Within rigid-ion Morse (force field), a ZrGeO4(010) slab in Cmmm, #65 (t_film = 10.0 Å) is found to have a surface energy γ of 2.2 J m⁻². a CsCl-type FeAl(110) slab (t_film = 4.0 Å) was studied in PBE (remark: doubtful: it includes the strain energy of another functional's geometry), where its surface energy γ equals 1.7 J m⁻².